{"compound": "Sn4(CO3)Cl6·H2O", "space_group": "P21/m", "system": "(012) slab", "method": "HSE06, with the vacuum from r2SCAN+rVV10", "electron affinity by HSE06 at the most stable face [eV]": 2.87}
{"compound": "ScNi2As2", "space_group": "P4/nmm", "system": "(112) slab, slab: large", "method": "RPBE", "adsorption energy of H by RPBE [eV]": -0.59, "adsorption energy of Cl by RPBE [eV]": -1.58, "adsorption energy of H less that of Cl by RPBE [eV]": 0.99}